HSEsol predicts that a neutral V<sub>C</sub> center (site 3 of 3) in SnSi<sub>5</sub>C<sub>3</sub>Ge<sub>3</sub> [Pmm2, No. 25] (simulation box of 48 atoms) has a N(E) within ~0.4 eV of E<sub>F</sub> of 0.113 states/eV per atom.
TM predicts that a Mo<sub>Ta</sub> center in 2H-tantalum disulfide (1 of 8 replaced) (remark: doubtful: the cells may differ in a second way, such as a distortion that only some of them made, so their differences needn't come from the stated change) has a N(E) within ~0.4 eV of E<sub>F</sub> of 0.583 states/eV per atom.
r²SCAN+SOC gives Ag substituting for Ru in RuNiCu [P3m1] (1 in 9) a N(E) within ~0.4 eV of E<sub>F</sub> of 1.111 states/eV per atom.
DFT (PBEsol) predicts that CuMg<sub>3</sub>CaSe<sub>5</sub> [Imm2, No. 44] has a N(E) within ~0.4 eV of E<sub>F</sub> of 0.365 states/eV per atom.
r2SCAN meta-GGA predicts that Ni<sub>2</sub>YLaGe<sub>4</sub> [C2, No. 5] has a N(E) within ~0.4 eV of E<sub>F</sub> of 0.395 states/eV per atom.
HSE06 hybrid DFT predicts that a Bi<sub>Sn</sub> center in ordered Si<sub>0.5</sub>Ge<sub>0.25</sub>Sn<sub>0.25</sub> [Imm2, No. 44] (1 of 8 replaced) has a N(E) within ~0.4 eV of E<sub>F</sub> of 0.151 states/eV per atom.
HSE06 hybrid DFT gives a neutral N<sub>i</sub> center in CuRh<sub>2</sub>Ge [Fm-3m, No. 225] (simulation box of 32 atoms) a N(E) within ~0.4 eV of E<sub>F</sub> of 0.239 states/eV per atom.
r²SCAN+rVV10 predicts that a neutral Sn-on-Pd antisite (site 4 of 5) in Pd14SnSb [P4/mmm] (32-atom cell) has a N(E) within ~0.4 eV of E<sub>F</sub> of 0.764 states/eV per atom.
HSE06+D3(BJ) predicts that Sn<sub>4</sub>S<sub>5</sub>SeTe<sub>2</sub> [Pm, No. 6] has a N(E) within ~0.4 eV of E<sub>F</sub> of 0.127 states/eV per atom.
r2SCAN meta-GGA gives a neutral Ar interstitial in Mg15Sb [P-6m2] (48-atom cell) a N(E) within ~0.4 eV of E<sub>F</sub> of 0.371 states/eV per atom.
r2SCAN meta-GGA predicts that Ir<sub>4</sub>WV<sub>3</sub> [Imm2, No. 44] has a N(E) within ~0.4 eV of E<sub>F</sub> of 0.534 states/eV per atom and a ΔE<sub>mix</sub> vs. Cmmm VIr and Cmmm WIr of 6.889 meV per atom.
r²SCAN+SOC gives a Ca<sub>Mg</sub> center in In<sub>5</sub>NiMg [P4/mmm, No. 123] (1 of 4 replaced) a N(E) within ~0.4 eV of E<sub>F</sub> of 0.400 states/eV per atom.
HSE06 hybrid DFT gives Ba<sub>2</sub>Pd<sub>4</sub>As<sub>3</sub>Bi [C222, No. 21] a N(E) within ~0.4 eV of E<sub>F</sub> of 0.444 states/eV per atom.
HSE06 hybrid DFT gives Bi substituting for Zr in Al4Zr2C5 [R-3m] (1 in 6) a N(E) within ~0.4 eV of E<sub>F</sub> of 0.163 states/eV per atom.
BLYP predicts that a Mg<sub>Zn</sub> center in Zn<sub>2</sub>AgZr [Fm-3m, No. 225] (1 of 16 replaced) has a N(E) within ~0.4 eV of E<sub>F</sub> of 0.441 states/eV per atom.
HSE06 hybrid DFT predicts that GaBAsSb [Pmm2] has a N(E) within ~0.4 eV of E<sub>F</sub> of 0.022 states/eV per atom.